DFT results

- Y2AuP2O (space group C2/m), Cl_O, 1 in 6: r2SCAN substitution energy E_sub 3.49 eV
- KTaO3 (space group C2/c), (010) surface plane, 10.6 Å film: HISS (remark: doubtful: it includes the strain energy of another functional's geometry) specific surface energy 0.70 J m⁻²
- Ti7Ni3 (space group P6_3mc), (10-10) surface plane, 13.5 Å film: PBEsol work function Φ 3.47 eV
- KFeSSe (space group P2), neutral K vacancy (site 1 of 2), 48-atom cell: SCAN+rVV10 (remark: doubtful) total spin magnetic moment of the cell 0.085 Bohr magnetons, maximum atom-resolved spin moment 3.342 Bohr magnetons
- BaFeRhAs2 (space group I-4m2), (100) surface plane, 7.9 Å film: HSE06 work function Φ 3.64 eV
- A15 Nb3Ir, Pt_Ir, 25% Pt: WC density of electronic states g(E) within roughly 0.4 eV on either side of the Fermi level 0.829 states/eV per atom
- TiNb3Al12 (space group Im-3m): MACE-MPA-0 (machine-learned potential) transverse wave speed c_T in a polycrystalline solid 3.262 km s⁻¹, Θ_D (elastic) 434.2 K
- SrRuO3 (space group I4/mcm), In_Sr, 1 in 8: r2SCAN density of electronic states g(E) within roughly 0.4 eV on either side of the Fermi level 0.327 states/eV per atom, electron spin polarization in an energy window around E_F -83.92 %, total spin magnetic moment of the cell 15.01 Bohr magnetons, maximum atom-resolved spin moment 1.040 Bohr magnetons
- Ba5Sr4 (space group I4/mmm), v_Sr×, 27-atom cell: OFR2 density of electronic states g(E) within roughly 0.4 eV on either side of the Fermi level 1.563 states/eV per atom
- Pd5Si (space group Cmcm), v_Pd× (next to 11 Pd and 1 Si), 36-atom cell: vdW-DF-cx density of electronic states g(E) within roughly 0.4 eV on either side of the Fermi level 0.732 states/eV per atom
- MgSnIn4S8 (space group R3m), Si_In (4-fold site), 1 in 8: HSE06 density of electronic states g(E) within roughly 0.4 eV on either side of the Fermi level 0.091 states/eV per atom
- CsCl-type LaAg: MS0 density of electronic states g(E) within roughly 0.2 eV on either side of the Fermi level 0.730 states/eV per atom, mean Fermi velocity ⟨v_F⟩ 5.939 10⁵ m/s
- LuScZrO5 (space group Cmc21), neutral Lu vacancy, 32-atom cell: r2SCAN+D3(BJ) total spin magnetic moment of the cell 3 Bohr magnetons, maximum atom-resolved spin moment 0.752 Bohr magnetons
- IrRh4 (space group I4/m): r2SCAN+D3(BJ)-ATM density of electronic states g(E) within roughly 0.2 eV on either side of the Fermi level 1.194 states/eV per atom
- Mn3Pt (space group Pm-3m), (311) surface plane, 6.5 Å film: PBEsol (remark: doubtful) specific surface energy 2.82 J m⁻²
- Be2SnGeP4 (space group I-4): PBEsol electron effective mass m* 0.33 m0
- Zr6Ga2Al, film, in (10-10) orientation,, about 13 Å thick (on the ordered crystal's own axes), with In for the outermost Ga: HSE06 density of electronic states g(E) within roughly 0.2 eV on either side of the Fermi level 0.882 states/eV per atom
- HfPt2S3Se3 (space group Cm), 2D sheet, 1 layer: HSE06+D3 theoretical E_g 1.52 eV
- Cs2KI3 (space group P-3m1), (11-20) surface plane, 7.9 Å film: PBEsol valence band maximum below the vacuum level 5.07 eV
- TiPt2Al, film, in (110) orientation,, about 8 Å thick, with In for the outermost Al: HSE12s (remark: doubtful) work function Φ 4.39 eV
- Ca6PdAu5 (space group C2/m), Ba_Ca (next to 6 Au and 2 Pd), 1 in 18: BEEF-vdW (remark: doubtful: it includes the strain energy of another functional's geometry) substitution energy E_sub 0.36 eV
- Hf3Zr3P2As2 (space group Cm): HISS theoretical E_g 0.00 eV
- Sr2ScZrO6 (space group C2/m), F substituting for O (3-fold site), 1 in 18: HSE06 density of electronic states g(E) within roughly 0.4 eV on either side of the Fermi level 0.547 states/eV per atom
- MgYGe (space group I4/mmm), (001) surface plane, 15.1 Å film: r2SCAN mean nearest-neighbour distance 2.956 Å, height difference between the highest and lowest nuclei in the film 12.66 Å, shortest interatomic distance 2.930 Å